DFT results

We ran r2SCAN+rVV10 on a free-standing (110) film of 6 cation layers cut from tetragonal (P42/nmc) Hf0.5Zr0.5O2 (indexed on a 3.6 × 3.6 × 5.2 Å cell, Hf and Zr in alternate planes, 2×1 cell, bare, held to its symmetry) (remark: not checked against measurements; keeps its phase only while its symmetry is held) and found that its surface stress fxx (x along the 10.12 Å cell edge, tensile > 0) is 4.17 N/m, its diagonal component of the surface stress tensor perpendicular to the 10.12 Å lattice vector (tension taken as positive) is 6.29 N/m and its surface shear stress magnitude along the 10.12 Å cell vector is 0.02 N/m.